Simulation summary

Crystal, System, Method, Remark, Result
"Si3N4 (amorphous, 4.3 NH2 + 4.3 NH per nm²)", "N atom (bonded to 2 C, and to Si of the surface) of intact adsorbed pyridine, surface coverage 0.86 nm⁻²", HSE06 ΔSCF on r2SCAN+rVV10 geometries, "its lab check passed, but had no case like this; one small patch, and a learned potential made the glass; the surface is metastable, as it has a lower form; less sure, as electrons probably drifted into a level that the hole pulls down", "N 1s binding energy (referenced to the vacuum level of the adsorbate-free surface, calibrated to one measured line) 404.23 eV; nitrogen 1s core-electron binding energy shift (ΔCEBE) from the same level in the substrate 3.16 eV"
α-cristobalite SiO2(101) with 4.9 single silanols per nm², "N atom (in C6H19HfInN3O2; bonded to 2 C, Hf and In) of the adsorbed product of the step In-O-H* + Hf(NMe2)4 → In-O-Hf(NMe2)3* + HNMe2 (earlier: InMe3 binds at O-H and loses Me as CH4, then H2O replaces the grafted group's Me with OH, releasing CH4 (twice)), coverage 0.61 per nm²", r2SCAN ΔSCF on r2SCAN+rVV10 geometries, "its lab check passed, but had no case like this; the product may have lower forms", "N 1s binding energy (referenced to the vacuum level of the adsorbate-free surface, calibrated to one measured line) 404.43 eV"